DFT results

crystal  symmetry  case  method  result
Nb2S3Se5W2  Pm  As substitutional on Se (As_Se) (site 1 of 5), sublattice concentration 1/10  HISS  electronic density of states near the Fermi level (within about 0.4 eV) 0.283 states/eV per atom
Al2NiO4  I41/amd  Ag substitutional on Ni (Ag_Ni), sublattice concentration 1/4  DFT-PBEsol  cell length a 5.751 Å; cell parameter along the c axis 8.171 Å; average nearest-neighbor distance at the 4-coordinate dopant site 2.106 Å; lattice volume change on a per-atom basis 2.887 %